DFT results

| compound | system | theory | remark | outgoing kinetic energy of the scattered krypton projectile [eV] | kinetic energy of reflected krypton normalised to its impact energy (E/E0) [%] | outgoing angle of the reflected krypton atom with respect to the surface normal [°] | Kr scattering angle on reflection (0 = undeflected) [°] |
|---|---|---|---|---|---|---|---|
| p(2×2)-reconstructed clean Si(100) with buckled dimers | one impact of a neutral 25 eV Kr atom, incident along the normal, on a line that passes 1.79 Å from Si at the top and 0.84 Å from Si 1.4 Å below the top, slab at 0 K | r2SCAN molecular dynamics | not checked against measurements; one trajectory, not a mean | 3.45 | 13.8 | 16 | 164 |